DFT-r2SCAN predicts that LiScTl (P6_3/mmc) has a bulk elastic modulus of 55 GPa. DFT-r2SCAN gives ThCr2Si2-type As2BaRu2 (I4/mmm) a bulk elastic modulus of 85 GPa. DFT-PBE gives Cr3Si-type AsV3 a bulk elastic modulus of 194 GPa. DFT-PBE predicts that Tb2Mg (I4/mmm) has a bulk elastic modulus of 40 GPa. DFT-r2SCAN gives YZr2B5H (R-3m) a bulk elastic modulus of 189 GPa. DFT-r2SCAN predicts that Au2Gd (I4/mmm) has a bulk elastic modulus of 102 GPa. r²SCAN+rVV10 predicts that barium tritelluride (P-42_1m) has a bulk elastic modulus of 29 GPa. DFT-r2SCAN predicts that WC-type chromium monocarbide has a bulk elastic modulus of 362 GPa. r²SCAN+rVV10 gives Tl2Hg3Ge2Te8 (C2) a bulk elastic modulus of 18 GPa. r²SCAN+rVV10 predicts that F3ITh (P2_1/m) has a bulk elastic modulus of 38 GPa. r²SCAN+rVV10 predicts that Cl6OsPb (R-3) has a bulk elastic modulus of 30 GPa. DFT-PBE predicts that Ti6RhIr (P2/m) (no spin) has a bulk elastic modulus of 154 GPa. DFT-r2SCAN gives GdRu4Si2V2 (P4/nmm) a bulk elastic modulus of 194 GPa. DFT-r2SCAN gives BLi2O4Y (I-42m) a bulk elastic modulus of 165 GPa. r²SCAN+rVV10 gives tantalum dioxide chloride (Cmcm) a bulk elastic modulus of 67 GPa. DFT-r2SCAN gives Al5OsSc3 (P-62m) a bulk elastic modulus of 100 GPa. DFT-r2SCAN predicts that AuGdLaNi (Amm2) has a bulk elastic modulus of 73 GPa. DFT-r2SCAN predicts that B2 IrAl (Pm-3m) has a bulk elastic modulus of 252 GPa. DFT-r2SCAN predicts that MgCo2O4 (Fd-3m) has a bulk elastic modulus of 215 GPa. DFT-PBE gives Ni2SmZn (R-3m) a bulk elastic modulus of 108 GPa. DFT-PBE gives CoEuO3 (Pm-3m) a bulk elastic modulus of 168 GPa. DFT-r2SCAN gives monoclinic SiAs (C2/m) a bulk elastic modulus of 24 GPa. DFT-r2SCAN predicts that EuIr3Ni2 (P6/mmm) has a bulk elastic modulus of 209 GPa. DFT-r2SCAN gives Li2MgF4 (I4/mmm) a bulk elastic modulus of 69 GPa.